Calculated properties

r2SCAN run on Si dangling bond (backed by two O and one Si) with added Br near the interface of SiO2 on Si0.75Ge0.25(110) strained to Si, 1.4 Å into the amorphous SiO2 from interface 1 (remark: one site in one model; the site was built around H, so may be tight; a lower structure may be missing; not checked against measurements) finished: binding energy (positive if bound) relative to a free Br atom (charge 0 before and after) = 3.33 eV, binding energy (positive if bound) relative to a free Br atom (Fermi level at the VBM of Si0.75Ge0.25) = 3.29 eV, binding energy (positive if bound) relative to a free Br atom (Fermi level at mid-gap of Si0.75Ge0.25) = 3.33 eV, binding energy (positive if bound) relative to a free Br atom (Fermi level at the CBM of Si0.75Ge0.25) = 3.33 eV
HSE06 on r2SCAN geometries run on amorphous In-Ga mixed oxide with a molar In-to-Ga ratio of 1:1, O atom (bonded to 2 In and 1 Ga; 2.59 Å from the defect) at an O vacancy holding one H (charge +1; as H on metal; the missing O was bonded to 1 In and 2 Ga; nearest metals Ga at 1.6 Å, In at 2.2 Å, Ga at 2.8 Å, In at 3.4 Å and Ga at 3.6 Å) (remark: such values missed their lab check; a learned potential made the glass; includes a lasting rearrangement of the glass) finished: quadrupole coupling C_Q of ¹⁷O = 4.20 MHz
HSE06 run on rutile TiO2 in P42/mnm, Rh on Ti's site, charge +1, spin 1, about Cs symmetry, nucleus: Rh with 6 O at 1.82 to 1.99 Å, part of the defect and with the most spin finished: net spin on the atom (in its Voronoi cell) = 1.097 electrons, net s spin on the atom (in its PAW sphere) = 0.003 electrons, net d spin on the atom (in its PAW sphere) = 1.092 electrons
CCSD(T)//ωB97X-D3(BJ) run on gas-phase dissociative electron attachment e⁻ + NiCl2(NCMe) → NiCl(NCMe)⁻ (rearranged) + Cl, NCMe: acetonitrile (remark: not checked against measurements; a large triples correction) finished: thermochemical threshold energy at 0 K = 1.17 eV
HISS + one-dimensional multiphonon theory with HSE06 coupling run on beta-silicon nitride, oxygen–boron defect pair (O_N–B_Si), on the N site with 3 Si neighbours at a mean 1.74 Å, net spin 1 μB at charge -1 and 0 μB at charge -2, in a metastable form at charge -1 (remark: one charge is never the lowest (negative U); the pair isn't bound at some charges; from an extrapolated curve; other routes probably dominate; such values missed their lab check badly, and real capture can be far faster) finished: direct multiphonon capture cross-section at 300 K (hole capture at charge -2) = 2.1e-22 cm²
r2SCAN on HSE06 geometries run on monoclinic hafnium oxide, silicon–lanthanum defect pair (Si_Hf–La_Hf), charge 0, spin 1/2, about C1 symmetry, nucleus: Hf with 7 O at 2.01 to 2.33 Å, 2.11 Å from the atom with the most spin (remark: a lower, rearranged state exists) finished: net spin on the atom (in its Voronoi cell) = -0.003 electrons
vdW-DF2 run on GaEt3/Al(111) (clean surface), coverage 0.91 per nm², intact (remark: the same calculation in r2SCAN+rVV10 missed its lab check; at best metastable, as a reacted form is lower in r2SCAN+rVV10) finished: adsorption energy (negative if bound) = -0.60 eV
rev-vdW-DF2 run on CH3CH2I adsorbed on Rh(111) precovered with 1.9 (MeCp) per nm², 1.57 nm² cell finished: net Bader charge on the adsorbate = 0.13 e, work function change on adsorption = -0.23 eV, highest harmonic wavenumber of the adsorbate = 3034 cm-1
rev-vdW-DF2 run on the reaction CoCp2* → Co(cyclo[CCHCHCHCH])(Cp)* + H* on Co/Si-terminated CoSi(100) precovered with 6.4 Cl per nm², 1.56 nm² cell finished: C-H distance in the transition state (breaking bond) = 1.88 Å, magnitude of the transition state's imaginary frequency (rigid slab) = 457 cm-1, net Bader charge on the adsorbate in the transition state = 0.43 e, zero-point correction to the forward barrier = -0.16 eV
RPBE on rescaled r2SCAN geometries run on titanium trialuminide (Al3Ti) in I4/mmm, free-standing 1.37 nm thick (112) film, D022 structure, 6 atomic layers (remark: functionals differ widely on its moments) finished: density of states at the Fermi level = 0.596 states/(eV atom)
HISS run on germanium (Ge), indium-vacancy complex (Va_Ge–In_Ge), net spin 0 μB at charge -1 and 1 μB at charge -2 (remark: it has rearranged away from the named sites; the spin is unsure) finished: mass-weighted displacement ΔQ between the charge states (-1/-2) = 0.78 amu^½ Å, largest displacement of an atom between the charge states (-1/-2) = 0.03 Å
HSE06 ΔSCF on r2SCAN geometries run on a-Ga2O3, O atom (neighbours Ga at 1.85 Å (which has 4 O), Ga at 1.85 Å (5 O), Ga at 2.06 Å (4 O); 2.12 Å from the defect) at an O vacancy holding two H (charge 0; as two H on metals; the missing O was bonded to 3 Ga; nearest metals Ga at 1.6 Å, Ga at 2.0 Å, Ga at 2.1 Å, Ga at 3.0 Å and Ga at 3.6 Å) (remark: not checked against measurements; a learned potential made the glass) finished: core-level O 1s binding-energy shift (relative to its element's mean in the defect-free film) = -0.23 eV
r2SCAN run on monoclinic zirconia in P2_1/c, gallium–carbon defect pair (Ga_Zr–C_O), charge +1, at a 3-fold site of O, C1 symmetry, local vibrational mode: the highest of 2 (remark: its lab check passed, but had no case like this; the structure may be metastable in r2SCAN) finished: isotope shift of the harmonic wavenumber (¹³C in place of ¹²C at the defect's C) = -26.3 cm-1
rev-vdW-DF2 run on Lu substitutional at the W site of freestanding single-layer 2H-WS2 (remark: such values missed their lab check) finished: transition level above valence band (-1/-2) = 1.89 eV, transition level below conduction band (-1/-2) = -0.02 eV, transition level relative to the vacuum level (-1/-2) = -4.04 eV
HSE06//r2SCAN+rVV10 run on GaN(0001), with three F for every four top Ga atoms, after adsorbing 3.8 HF per nm², reaction HF(g) → HF(surface, split or whole), 1.05 nm² cell (remark: not checked against measurements; a rebuilt layer, which a real surface needn't reach; the polar slab has an unscreened field) finished: mean reaction energy (from zero up to this coverage) = -1.32 eV, mean reaction energy (from 1.9 per nm² up to this coverage) = -1.35 eV
TASK on r2SCAN geometries run on antimony-doped rutile GeO2 (P42/mnm), 4.17% Ge-site substitution, 1.5×10²¹ cm⁻³, periodic array of neutral dopants, at the undoped r2SCAN lattice, no spin-orbit coupling (remark: the same calculation in HSE06 missed its lab check) finished: rise of the absorption edge (undoped host with as many electrons in rigid bands) = 1.458 eV, optical effective mass (undoped host with as many electrons in rigid bands) = 0.500 m_e, unscreened plasma energy (undoped host with as many electrons in rigid bands) = 2.03 eV
HSE06 run on cadmium telluride (CdTe), calcium substitutional on cadmium (Ca_Cd) finished: only stable charge = 0.00 e
r2SCAN with half a core hole run on a-InGaZnO4 cooled at a rate of 3 × 10¹² K/s, O atom (of those within 4 Å) whose 1s level changes most at an O vacancy (charge +2) (remark: such values missed their lab check; a learned potential made the glass; some sites aren't minima in HSE06; some sites include a lasting rearrangement of the glass) finished: onset of the O K-edge absorption (where the cross-section reaches 0.25 Mb, with 1 eV broadening, calibrated to ZnO's measured peak, mean over 38 sites) = 531.71 eV, onset of the O K-edge absorption (where the cross-section reaches 0.25 Mb, with 1 eV broadening, calibrated to ZnO's measured peak, lowest of 38 sites) = 530.11 eV, onset of the O K-edge absorption (where the cross-section reaches 0.25 Mb, with 1 eV broadening, calibrated to ZnO's measured peak, highest of 38 sites) = 532.55 eV, scatter (1σ) of the onset of the O K-edge absorption (over 38 sites) = 0.55 eV, onset of the O K-edge absorption (where the cross-section reaches 0.25 Mb, with 1 eV broadening, calibrated to ZnO's measured peak, mean over the 4 sites where it's bonded to 2 In and 2 Ga) = 532.20 eV, onset of the O K-edge absorption (where the cross-section reaches 0.25 Mb, with 1 eV broadening, calibrated to ZnO's measured peak, mean over the 5 sites where it's bonded to 2 In, 1 Ga and 1 Zn) = 531.80 eV
r2SCAN run on Ga at the (530)[001] Σ17 symmetric tilt GB in bcc Mo, substituting for Mo 1.9 Å from the boundary plane, one solute atom per 0.87 nm² (remark: this method missed its lab check) finished: segregation energy from a substitutional site in bulk Mo (negative if bound) = -0.26 eV
RPBE on r2SCAN geometries run on palladium silicide (Pd2Si) in P-62m, osmium substitutional on silicon (Os_Si), the lowest of the inequivalent sites, rich limits set by the pure elements or spontaneous vacancies, ignoring other compounds (remark: not checked against measurements) finished: solution energy (Pd-rich, Os from bulk Os) = 1.95 eV, solution energy (Si-rich, Os from bulk Os) = 3.93 eV
rev-vdW-DF2 run on dissociation of adsorbed CH3CH(CH3)OH into adsorbed CH3CH(CH3)O and H on PF3-precovered Ir(111) (2.9 PF3 per nm²), 1.03 nm² cell (remark: this method missed its lab check on clean surfaces' barriers; any barrier to entering the layer is left out) finished: energy of the transition state relative to the gas-phase reactant = -0.20 eV
PBEsol at r2SCAN's lattice run on β-silicon carbide, phosphorus–boron defect pair (P_Si–B_Si), 3C polytype, charge 0, Cs symmetry, local vibrational mode: the highest of 4, mostly of atoms other than the defect's P and B, in a phonon gap (remark: its lab check passed, but had no case like this) finished: harmonic wavenumber = 712 cm-1
G0W0@ωB97X-D3(BJ)//ωB97X-D3(BJ) run on gaseous Ir(Me-amd)(CO)2, name: dicarbonyl(N,N'-dimethylacetamidinato)iridium (remark: not checked against measurements) finished: binding energy of occupied level 13 (counted from the highest, with levels of like energy grouped) = 15.2 eV, binding energy of occupied level 14 (counted from the highest, with levels of like energy grouped) = 15.7 eV, binding energy of occupied level 15 (counted from the highest, with levels of like energy grouped) = 15.8 eV, binding energy of occupied level 16 (counted from the highest, with levels of like energy grouped) = 15.9 eV, binding energy of occupied level 17 (counted from the highest, with levels of like energy grouped) = 16.8 eV, binding energy of occupied level 18 (counted from the highest, with levels of like energy grouped) = 17.7 eV
ωB97M-V/SMD//B3LYP-D4 with no outer waters run on reaction [Hg(C2H7NO)(H2O)3]²⁺ + C2H7NO ⇌ [Hg(C2H7NO)2]²⁺ + 3 H2O in aqueous solution, ligand, in any protonation state: ethanolamine (remark: this method missed its lab check; the method's mean absolute error on like measurements is 9.3 log units) finished: log10 of the binding constant at 25 °C = 14.6, standard Gibbs energy of reaction at 25 °C = -83.2 kJ/mol